Computed values

wurtzite gallium(III) nitride (space group P6$_3$mc), cadmium incorporated on the gallium sublattice, charge 0, spin 1/2, about Cs symmetry, nucleus: Ga with 4 N at 1.91 to 1.95 Å, 4.77 Å from the atom with the most spin, mean of 2 alike; DD-PBE0 on HSE06 geometries (remark: the isotropic part lacks core polarization); Fermi contact term for ⁶⁹Ga: -13.8 MHz; axial hyperfine coupling constant b of ⁶⁹Ga (with A∥ = a + 2b): 0.92 MHz